Calculated properties

rhombohedral Ca3Au8Sn intermetallic (#160)
functional: DFT-r2SCAN
maximum ρλ over the transport axes: 32.0 ×10⁻¹⁶ Ω m²

La3Ag2Al (P-3m1)
functional: DFT-r2SCAN
maximum ρλ over the transport axes: 26.9 ×10⁻¹⁶ Ω m²
transport spin polarization: -10 %

monoclinic Ba3Pt3In intermetallic (#12)
functional: DFT-r2SCAN
maximum ρλ over the transport axes: 47.5 ×10⁻¹⁶ Ω m²

MgPd2Ag2 (C2/m)
functional: DFT-r2SCAN
maximum ρλ over the transport axes: 11.3 ×10⁻¹⁶ Ω m²